According to r2SCAN+rVV10, trigonal Br2Pb2Se in P-3m1 has a bulk elastic modulus of 24 GPa. According to r2SCAN+rVV10, tetragonal In3Ni in P4_2/mnm has a bulk elastic modulus of 75 GPa. At the r2SCAN+rVV10 level, Ba5(AsO4)3F in P63/m shows a bulk elastic modulus of 69 GPa. At the r²SCAN level, tetragonal AgGaHg2Te4 in I-42m shows a bulk elastic modulus of 43 GPa. At the r²SCAN level, cubic ordered W0.25Mo0.75 in Fm-3m shows a bulk elastic modulus of 285 GPa. At the r²SCAN level, monoclinic AlN3Zr6 in P2_1/m shows a bulk elastic modulus of 150 GPa. At the r2SCAN+U+rVV10 level, Li4Mn3Cl10 in C2/m shows a bulk elastic modulus of 28 GPa. At the r2SCAN+rVV10 level, rhombohedral Al2Mg3Se6 in R3 shows a bulk elastic modulus of 37 GPa. According to r2SCAN+rVV10, hexagonal Au6Rb4S2Se3 in P-62c has a bulk elastic modulus of 21 GPa. At the r2SCAN+rVV10 level, PrCoB in P4/nmm shows a bulk elastic modulus of 67 GPa. At the r²SCAN level, tetragonal Au4Pd2Pm in I4/mmm shows a bulk elastic modulus of 138 GPa. According to r²SCAN, cubic Al7Ni16Zr6 in Fm-3m has a bulk elastic modulus of 170 GPa.